Computed values

DFT-PBEsol gives a (001) slab of VTaSi in Pnma (11.8 Å thick film) a specific surface energy of 3.09 J/m^2.